How well do first-principles methods describe Li2Ga2GeS6 (Fdd2)?

### Band gap
| source | value | notes |
|---|---|---|
| DD-RSH-CAM with spin-orbit coupling | 4.61 eV | calculated |
| r²SCAN | 3.00 eV | calculated |
| HSE06 | 3.74 eV | calculated |
| DD-r2SCANH with spin-orbit coupling | 4.36 eV | calculated |
| r2SCAN+rVV10 | 2.96 eV | calculated |
| measured | 3.72 eV | orthorhombic, 80 K |
| measured | 3.51 eV | orthorhombic, 300 K |
| measured | 3.65 eV | - |